[ωB97M-V without VV10//ωB97X-D3(BJ)] gaseous ZrCl3(NiPr2), name: trichloro(diisopropylamido)zirconium (remark: not checked against measurements): isotropic static electronic polarizability = 24.3 Å3
[DFT-r2SCAN] Ga-Zn-O in the amorphous phase (Ga:Zn at. ratio 1:1), O atom (bonded to 2 Ga and 1 Zn; 3.54 Å from the defect) at interstitial H (charge +1; as a hydroxyl; nearest metals Ga at 2.4 Å, Ga at 2.4 Å, Zn at 2.5 Å, Zn at 2.6 Å and Zn at 2.9 Å) (remark: such values missed their lab check; a learned potential made the glass; the sign means little, as η is near 1): NQCC C_Q for ¹⁷O = -4.70 MHz, electric-field-gradient (EFG) asymmetry η = 0.94
[DFT-r2SCAN] diamond cubic silicon (space group Fd-3m), Ga_Si-Cr_i complex, net spin moment: 4 μB for charge +1, 5 μB for charge 0 (remark: such barriers missed their lab check, and real ones can be far lower): Marcus barrier height for electron trapping at the defect with charge +1 = 1.78 eV, Marcus hole-capture barrier, q = 0 = 0.02 eV
[r2SCAN+rVV10] (2×2)-O/Ru(0001) (0.25 ML, hcp hollow), Nb atom (bonded to 5 Cl, and to O of the surface) of intact adsorbed NbCl5, at a coverage of 0.99/nm²: shortest Nb-Cl bond distance = 2.32 angstrom, length of the longest niobium–chlorine bond = 2.66 angstrom, Nb–O bond length to the surface = 2.04 angstrom, perpendicular height above the outermost heavy atom of the adsorbate-free substrate = 1.6 angstrom
[r2SCAN with half a core hole] amorphous Ga2O3, O atom (neighbours Ga at 1.82 Å (which has 4 O), Ga at 1.94 Å (5 O), Ga at 1.98 Å (6 O); 2.28 Å from the defect) at an O vacancy (charge +2; the missing O was bonded to 3 Ga; nearest metals Ga at 2.1 Å, Ga at 2.1 Å, Ga at 2.2 Å, Ga at 3.1 Å and Ga at 3.1 Å) (remark: such values missed their lab check; a learned potential made the glass): O K-edge XAS onset shift vs. the same atom in the defect-free structure = -0.45 eV, E_centroid(with defect) − E_centroid(without defect) for the same atom's O K-edge absorption = -0.34 eV
[transition-state theory on r2SCAN+rVV10] Zr adatom on bare GaN(10-10) (remark: this method missed its lab check on barriers; the adatom is metastable, as it's lower once it enters or rearranges the surface; assumes that the spin changes freely along the path): adatom hop rate per path along the easy diffusion direction at 25 °C = 1.6e-09 s⁻¹, adatom hop rate per path along the easy diffusion direction at 100 °C = 3.8e-05 s⁻¹, adatom hop rate per path along the easy diffusion direction at 250 °C = 3.7 s⁻¹, adatom hop rate per path along the easy diffusion direction at 400 °C = 2200 s⁻¹
[r2SCAN+rVV10//rev-vdW-DF2] the reaction NbH3Cp2(g) + 2 SiH3N(CH3)2(g) → NbSi2(s) + 2 CpH(g) + 2 CH3NCH2(g) + 9/2 H2(g) (remark: this method missed its lab check, putting depositions too far uphill): ΔE_elec of reaction = 2.72 eV, Gibbs reaction energy at 200 °C, all gases at 1 bar each = -1.09 eV, Gibbs reaction energy at 300 °C, all gases at 1 bar each = -1.80 eV, Gibbs reaction energy at 400 °C, all gases at 1 bar each = -2.51 eV
[DFT-HSE06] HZO (HfZrO4) (space group Pc), La_Hf-Y_Zr complex, polar orthorhombic phase, Hf and Zr in alternate (001) planes, charge -1, spin 1/2, about C1 symmetry, nucleus: O with 2 Hf at 2.13 to 2.20 Å, 1 Zr at 2.27 Å and 1 O at 2.28 Å, with the most spin (remark: this charge is never the stable one; the defect's images may have set the spin's place): isotropic hyperfine parameter a for ¹⁷O = -58.1 MHz, uniaxial hyperfine constant b of the oxygen-17 nucleus (A∥ = a + 2b) = -87.6 MHz, eQV_zz/h at the ¹⁷O nucleus = -8.44 MHz, EFG asymmetry (Vxx − Vyy)/Vzz = 0.05, site spin magnetisation (Voronoi-cell integration) = 0.550 electrons, Ns↑ − Ns↓ in the atom's PAW sphere = 0.011 electrons
[rev-vdW-DF2] clean Rh(111) single-crystal surface, ordered monolayer of the thiol C12H23F3S (R-SH → RS* + ½ H2, R = 12,12,12-trifluorododecyl), 4.6 molecules/nm², 2 per cell (remark: this kind of calculation missed its lab check; such changes were mostly too negative): Φ_coated − Φ_uncoated = 0.16 eV
[HSE06 on r2SCAN+rVV10 geometries] wurtzite-structure GaN containing 16.7 at.% magnesium and 8.33 at.% tantalum relative to total cations, zero stress, single Ga36Mg8Ta4N48 SQS, lowest-energy unconstrained switching path found, 48 f.u. reversed: computed band gap (at the transition state) = 2.85 eV
[rev-vdW-DF2 with HSE06 band edges] rhombohedral Bi2Te3 (space group R-3m), Rh on Bi's site, with the pure elements as reservoirs (remark: not checked against measurements): midgap formation energy = 0.57 eV, energetically most favorable charge state, Fermi level halfway between VBM and CBM = 0.00 e
[ωB97M-V/SMD//B3LYP-D4] INT2 structure on the aqueous-phase pathway for Ge–O scission of GeH(SiH3)2-OH (a molecular model of SiGe) by the HF2⁻ anion, 3 further explicit waters, etchant at 1 mol/L, associative path; at this point: adduct: Wiberg index of the scissile Ge–O bond to the leaving group = 0.18, IAO partial charge of the central Ge = 0.53 e, IAO charge on the leaving O = -0.79 e, WBI(Ge–F, new bond) = 0.48
[HSE06 ΔSCF on r2SCAN+rVV10 geometries] amorphous Ta2O5 surface with OH at an areal density of 4.7 nm⁻², Cl atom (in Cl3Ta; bonded to Ta; accepting an H bond from O; one of 3 alike) of the adsorbed product of the step O-H* + O-TaCl4* → (O)2TaCl3* + HCl (earlier: TaCl5 binds at O-H and loses Cl as HCl), at a coverage of 0.79/nm² (remark: its lab check passed, but had no case like this; one small patch, and a learned potential made the glass; the surface is metastable, as it has a lower form; the product may have lower forms): Cl 2p3/2 core ionization energy (relative to the vacuum level of the surface with no adsorbate, calibrated using one experimental peak) = 202.60 eV
[RPBE] Co-for-Al substitution at the coincidence-site-lattice interface of RhAl(110) with O-terminated α-quartz SiO2(0001), one solute per 1.25 nm² of interface, lattice-matched at 10:6 surface cells with a 0° twist, mismatch strain of 0.9% and -1.1% taken up by SiO2 (remark: the same calculation in r2SCAN missed its lab check; an idealized interface, with no sites tried inside the SiO2; the partner has distorted; the conductor would break within itself first; the fracture surfaces are metastable; the bare oxygen-rich face may have a lower form): Δ(2γ_int) per solute atom in the Rice-Wang model, solute on the RhAl fracture surface (negative = embrittling) = -0.89 eV
[r2SCAN on r2SCAN+rVV10 geometries] chlorine-passivated Ge(100)-2×1 surface with a single Cl on every dimer atom, N atom (in C8H24HfN4; bonded to 2 C and Hf, and to Ge of the surface) of reacted Hf(NMe2)4 (turned into C8H24ClHfN4 (with Cl from the slab, on Ge)), at a coverage of 0.78/nm² (remark: other products may be lower): Bader charge on N in the ground state = -1.24 e, net Bader charge of the core-ionized nitrogen atom, core-hole charge included = -1.18 e, core-hole-induced increase in the adsorbate's Bader electron count (overestimates CT) = 0.36
[DFT-r2SCAN] zinc telluride (ZnTe) (space group F-43m), interstitial Na at the perfect screw dislocation, Burgers vector 1/2⟨110⟩, line along ⟨110⟩, lowest-energy core found, one defect per 17.3 Å of dislocation line (remark: this method missed its lab check in Si; the core shifts or is rebuilt, so it depends on the defects' spacing): defect–dislocation interaction energy at defect charge q = +1, with attraction counted as positive = 0.61 eV